ZrO2 in the tetragonal P42/nmc structure with Ni replacing 9.38% of the cations, charge-balanced by vacancies on 4.69% of the O sites, fully relaxed, single Zr29Ni3O61 SQS
functional: r2SCAN+rVV10
mean Z* of Ni: 2.19 e
mean Z* of Zr: 5.37 e
mean Z* of O: -2.66 e